{"compound": "Cu2Al3", "space_group": "#164", "system": "rearranged defect that replaces one Cu with Cl", "method": "RPBE", "remark": "not checked against measurements", "formation energy relative to that of off-center Cl on Cu's site [eV]": -0.23}
{"compound": "polar Pca2₁ HfO2 with cation-site fractions of 3.12% Y and 3.12% P", "system": "0 GPa, Hf30YPO64 quasirandom supercell, single configuration, single domain, 1-axis on the long axis, 3-axis on the polarization vector as defined from cubic fluorite", "method": "DFT-LDA", "remark": "not checked against measurements", "piezoelectric charge constant d33 [pm/V]": -2.0, "piezoelectric charge constant d31 [pm/V]": -2.1, "piezoelectric charge constant d32 [pm/V]": -2.0, "piezoelectric charge constant d15 [pm/V]": -1.3, "piezoelectric charge constant d24 [pm/V]": 8.2, "clamped-film piezoelectric coefficient d33,f along c [pm/V]": -3.48}
{"compound": "[Ir(H2O)6]³⁺(aq) + SO4²⁻(aq) ⇌ [Ir(SO4)(H2O)5]⁺(aq) + H2O", "system": "ligand, in any protonation state: sulfate", "method": "ωB97M-V/SMD//B3LYP-D4 with no outer waters", "remark": "this method missed its lab check; the method's mean absolute error on like measurements is 9.3 log units", "log₁₀ K_bind (25 °C)": 19.0, "ΔG° of reaction at 25 °C [kJ/mol]": -108.2}
{"compound": "Ni", "space_group": "#225", "system": "free-standing 0.61 nm diameter [110] nanowire, 7 atoms per unit cell", "method": "r2SCAN on rescaled PBEsol geometries", "DOS at E_F [states/(eV atom)]": 1.04}
{"compound": "decomposition of surface-bound CCHC(O)O to surface-bound CCHCO and oxygen adatom on Pt(111)", "method": "r2SCAN+rVV10//rev-vdW-DF2", "remark": "the same calculation in rev-vdW-DF2 missed its lab check", "activation energy (E_a) relative to the adsorbed reactant state [eV]": 1.23}
{"compound": "(2×1) Si(100) with one hydrogen atom chemisorbed on each atom of the surface dimers", "system": "etch step (*Si)2(*SiH)SiH + HCl(g) → (*Si)(*SiH)SiHCl + *SiH (HCl breaking the Si-Si back bond; doped with P; P in place of a subsurface Si, two bonds from the site), A_cell = 1.18 nm²", "method": "rev-vdW-DF2//r2SCAN+rVV10", "remark": "not checked against measurements; a state is metallic, and so sensitive to the k-mesh", "initial-state adsorption energy E_ad (negative for binding) [eV]": -0.20, "E(product) − E(separated reactants) at the best site found [eV]": -0.20}
{"compound": "In-Zn-O in the amorphous phase (In:Zn at. ratio 1:2)", "system": "O atom (bonded to 1 In and 3 Zn at 1.93 to 2.22 Å), sample 3, generated by quenching, no defect introduced", "method": "HSE06 on r2SCAN geometries", "remark": "such values missed their lab check; a learned potential made the glass", "¹⁷O quadrupolar coupling constant C_Q [MHz]": -1.77}
{"compound": "the reaction Rh(hfac)(CO)2* → Rh(hfac)(CO)* + CO* on Rh(111) precovered with 4.5 C2H5 per nm²", "system": "1.57 nm² cell, hfac: hexafluoroacetylacetonate", "method": "r2SCAN+rVV10//rev-vdW-DF2", "remark": "the same calculation in rev-vdW-DF2 missed its lab check on clean surfaces' barriers; the slab's lower magnetic state isn't used", "activation energy (E_a) relative to the adsorbed reactant state [eV]": 0.06, "E_TS relative to the gas-phase reactant [eV]": -2.89, "TS energy shift, covered minus clean surface, gas-referenced [eV]": 0.93}